When ThFeGe2 in P21/m is calculated with DFT-r2SCAN, the volume is 19.2 A^3/atom. We ran DFT-r2SCAN on B2 Ir3 Tb1 in #191 and found that its bulk modulus is 265 GPa. We ran DFT-r2SCAN on TaGeAs in P4/nmm and found that its shear modulus of elasticity is 106 GPa and its Young's modulus is 259 GPa. When SrAgCuGeS4 in I-4 is calculated with HSE06+D3, the volume is 20.4 A^3/atom. When As2 Pt1 in #205 is calculated with r2SCAN+rVV10, the ρ_calc is 10.66 g/cc and the E_coh is 4.68 eV atom⁻¹. In the lab, As2 Pt1 (Pa-3) shows a density of 10.79 g/cm³ (300 K). We ran HSE06 with spin-orbit coupling where it matters, at 300 K on Ca3 Pb4 Se7 in #146 (carriers: holes) and found that its valence-band DOS effective mass m_d* from HSE06 is 0.92 mₑ. We ran r2SCAN, with a core hole on Sr8Ca8Y7Ru8O45(BO3) in P1 (element: B) and found that its site-averaged boron 1s XPS binding energy calculated with a core hole is 189.88 eV and its maximum B 1s BE difference between sites is 0.00 eV. When the (051) surface of Cu1 Hf3 In1 Ir2 Sb2 in #44 is calculated with DFT-r2SCAN (remark: may be polar), the surface energy γ is 1.80 J/m2. We ran r2SCAN+rVV10 on the (211) surface of RaNbO3 in Pm-3m and found that its electron work function is 2.38 eV. We ran HSE06+D3 on Mg5 Se4 Te1 in #160 and found that its E_f is -1.37 eV atom⁻¹. When Hf16 O48 Sn1 Zn15 in #146 is calculated with DFT-HSE06, the volume is 11.8 A^3/atom. When Au1 Pd2 Th5 in #140 is calculated with DFT-r2SCAN, the ρ_calc is 12.31 g/cc, the energy above the convex hull of competing phases is 55 meV/atom, the E_coh is 5.67 eV atom⁻¹ and the density of states at the Fermi energy is 1.05 per eV per atom. We ran DFT-r2SCAN on Ir1 Ru2 W1 in #40 and found that its bulk modulus is 353 GPa. When the (110) surface of Au7 Hf2 Y1 in #123 is calculated with the study of adsorption in HSE06+D4 (starting from r2SCAN's structures), the ΔE_ads of O (HSE06-D4) is -0.77 eV. When Cs1 I5 Zr2 in #2 is calculated with r2SCAN+rVV10, the ρ_calc is 5.18 g/cc, the energy above the convex hull of competing phases is 44 meV/atom and the E_coh is 3.69 eV atom⁻¹. When Au3 Mg1 in #139 is calculated with DFT-r2SCAN, the net magnetization is 0.00 μ_B/atom.